DFT results

crystal & system & method & remark & log10 of the net turnover frequency in s⁻¹ at 150 °C, neglecting competing reactions & log10 of the net turnover frequency in s⁻¹ at 250 °C, neglecting competing reactions & log10 of the net turnover frequency in s⁻¹ at 350 °C, neglecting competing reactions \\
\hline
amorphous SiO2 with 4.1 OH per nm² & reaction O-H* + HfCp2Cl2 → O-Hf(C5H5)Cl2* + CpH (HfCp2Cl2 = dichlorobis(cyclopentadienyl)hafnium) at a full inhibitor layer of (dimethylamino)trimethylsilane (bound by SiMe3(NMe2) + H* → SiC3H9* + C2H7N; 2.8 per nm²), less one molecule per cell,, 1.45 nm² cell, gas at 10 Pa & transition-state theory on ωB97M-V//r2SCAN+rVV10 & not checked against measurements; one patch of a glass that a learned potential made; the slab has a lower form; with estimated vibrations & -17.1 & -14.5 & -12.6 \\